1. Mg2CdBN3 (space group P63/mmc): PET-OMat-S (machine-learned potential) G_H 30.19 GPa, aggregate Young's modulus Y (VRH) 81.94 GPa, elastic constant C11 135.8 GPa, elastic constant C12 94.77 GPa, elastic constant C13 45.92 GPa, elastic constant C33 216.6 GPa
2. VTaCSe2 (space group P3m1), +1.5% biaxial strain in the (11-20) plane, other dimensions held: DFT (LDA) density of electronic states g(E) within roughly 0.2 eV on either side of the Fermi level 0.215 states/eV per atom, total energy per atom referenced to zero strain 3.848 meV per atom, average in-plane normal stress (+ tensile, − compressive) 2.615 GPa